{"compound": "ordered W₀.₅Mo₀.₅Se₂", "system": "isolated sheet", "method": "rev-vdW-DF2", "ionization potential [eV]": 5.36}
{"compound": "As₂Se₃", "system": "isolated sheet", "method": "revPBE+D3", "ionization potential [eV]": 5.20}
{"compound": "GeSb2Se4", "system": "sheet", "method": "rev-vdW-DF2", "remark": "doubtful", "ionization potential [eV]": 5.81}
{"compound": "As₂S₂Se", "system": "isolated sheet", "method": "PBE", "ionization potential [eV]": 5.71}
{"compound": "ZnSnCl6", "system": "sheet", "method": "r²SCAN", "ionization potential [eV]": 8.27}
{"compound": "WMoS4", "system": "sheet, +0.75% uniaxial strain along a shortest lattice vector", "method": "SCAN", "ionization potential [eV]": 6.08}
{"compound": "GaTe", "system": "isolated sheet", "method": "PBEsol", "ionization potential [eV]": 5.35}
{"compound": "MoS₂", "system": "isolated sheet", "method": "HSE06", "ionization potential [eV]": 6.32}
{"compound": "HfSe₂", "system": "isolated sheet", "method": "RPBE", "ionization potential [eV]": 5.59}
{"compound": "BSb", "system": "isolated sheet", "method": "PBE", "ionization potential [eV]": 4.51}
{"compound": "SSbScTe₂", "system": "isolated sheet", "method": "LDA", "remark": "doubtful", "ionization potential [eV]": 5.69}
{"compound": "PbS₂Se₂Sn₃", "system": "isolated sheet", "method": "PBEsol", "remark": "doubtful", "ionization potential [eV]": 4.45}
{"compound": "SeTeW", "system": "isolated sheet, biaxial in-plane strain ε = +1.5%", "method": "PBEsol", "ionization potential [eV]": 4.93}
{"compound": "Cd₂ClP", "system": "isolated sheet", "method": "PBE", "remark": "doubtful", "ionization potential [eV]": 4.60}
{"compound": "AsBi₃SSeTe₄", "system": "isolated sheet, fixed Bi₃SbSeSTe₄ cell", "method": "PBE0@PBE", "remark": "doubtful", "ionization potential [eV]": 5.84}
{"compound": "ordered AlSe₀.₅S₀.₅", "system": "isolated sheet", "method": "PBEsol", "ionization potential [eV]": 5.93}
{"compound": "GeS₄Sb₂", "system": "isolated sheet", "method": "PBE", "remark": "doubtful", "ionization potential [eV]": 5.05}
{"compound": "InGaS2", "system": "sheet", "method": "PBE", "remark": "doubtful", "ionization potential [eV]": 6.23}
{"compound": "ordered AsSbSe₀.₅S₁.₅Te", "system": "isolated sheet", "method": "r²SCAN", "remark": "doubtful", "ionization potential [eV]": 6.08}
{"compound": "CaCdCl4", "system": "sheet, on the lattice of CaZnCl4", "method": "HSEsol", "ionization potential [eV]": 8.94}
{"compound": "HSi₃", "system": "isolated sheet, biaxial in-plane strain ε = +2%", "method": "r²SCAN", "ionization potential [eV]": 4.94}
{"compound": "ordered Zn₀.₇₅Cd₀.₂₅Br₂", "system": "isolated sheet", "method": "revTPSS", "ionization potential [eV]": 7.16}
{"compound": "ordered InTe₀.₅Se₀.₅", "system": "isolated sheet, biaxial in-plane strain ε = +2.25%", "method": "PBE", "remark": "doubtful", "ionization potential [eV]": 5.35}